Computed values

Compound; Symmetry; System; Theory; Remark; Result
lithium ozonide (LiO3); Imm2; (100)-oriented surface, 8.2 Å film; hybrid DFT (HSE06); -; calculated electronic band gap 0.0 eV
FeSi-type AlPt; -; Ta atom occupying a Pt lattice site, 1 in 32; DFT-PBEsol; -; energy of substitution 3.4 eV
(100)-oriented ordered Cd0.8Hg0.2Se surface; I-4m2; 6.5 Å film; hybrid DFT (HSE06); -; EA 4.0 eV
RuPd5Pt3; Imm2; -; DFT (LDA); doubtful: it includes the strain energy of another functional's geometry; ΔE_mix vs. I4/mmm RuPt8 and I4/mmm RuPd8 -34.32 meV per atom